LaCoAl$_{4}$ in Pmma, #51 by r2SCAN -> enthalpy of formation -0.50 eV atom⁻¹
monoclinic KMnO4 (permanganate of potash) in P2_1/c, without spin polarization by r²SCAN+rVV10 -> enthalpy of formation -1.59 eV atom⁻¹; vs expt.: KMnO4 (Pnma): formation enthalpy = -813 kJ/mol (298 K)
InAlO$_{3}$ in P6$_{3}$/mmc, #194 by r2SCAN -> enthalpy of formation -2.55 eV atom⁻¹
Li2BaGeSe4 in I-42m by r²SCAN+rVV10 -> enthalpy of formation -1.34 eV atom⁻¹